At the transition-state theory on HSE06-D3(BJ)//r²SCAN+rVV10 level, the reaction O-H* + Ru(tmm)(CO)3 → O-Ru(CO)3(tmm·H)* (Ru(tmm)(CO)3 = tricarbonyl(trimethylenemethane)ruthenium) at a full inhibitor layer of (dimethylamino)dimethyl(3,3,3-trifluoropropyl)silane (bound by SiMe2(C2H4CF3)(NMe2) + H* → SiC5H10F3* + C2H7N; 0.7 per nm²) on methylated a-SiO2 (SiOCH model) with 2.8 Si-CH3 and 1.4 OH per nm² (A = 1.45 nm², P = 10 Pa) (remark: not checked against measurements; an unconfirmed saddle; one patch of a glass that a learned potential made; the slab may have a lower form; with estimated vibrations) shows a log10 of the rate constant of the reaction from the adsorbed state in s⁻¹ (250 °C) of -8.3.

At the transition-state theory on optB88-vdW//r²SCAN+rVV10 level, the reaction [C11H19O2]* + Ru(tmm)(CO)3 → [C11H19O2]Ru(tmm)(CO)2* + CO (Ru(tmm)(CO)3 = tricarbonyl(trimethylenemethane)ruthenium) at a full inhibitor layer of 2,2,6,6-tetramethyl-3,5-heptanedione (enol) (bound by Hthd + NH2* → C11H19O2* + NH3; 1.7 per nm²), less one molecule per cell, on amorphous Si3N4 with surface densities of 4.3 NH2 and 4.3 NH per nm² (A = 1.16 nm², P = 10 Pa) (remark: not checked against measurements; an unconfirmed saddle; its edge-sharing tetrahedra may be unusually reactive; one patch of a glass that a learned potential made; the reference layer relaxed to a lower form; the slab has a lower form; with estimated vibrations) shows a log10 of the rate constant of the reaction from the adsorbed state in s⁻¹ (250 °C) of -7.0.

At the transition-state theory on rev-vdW-DF2//r²SCAN+rVV10 level, the reaction O-H* + Hf(MeCp)2Me2 → O-Hf(MeCp)2Me* + CH4 (Hf(MeCp)2Me2 = dimethylbis(methylcyclopentadienyl)hafnium) at a full inhibitor layer of aniline (bound by aniline + OH* → C6H6N* + H2O; 4.2 per nm²), less one molecule per cell, on amorphous HfO2 surface with an OH density of 6.7 nm⁻² (A = 1.19 nm², P = 10 Pa) (remark: not checked against measurements; a surface atom is drawn up, over an unknown barrier; an unconfirmed saddle; one patch of a glass that a learned potential made; with estimated vibrations) shows a log10 of the rate constant of the reaction from the adsorbed state in s⁻¹ (250 °C) of -8.9.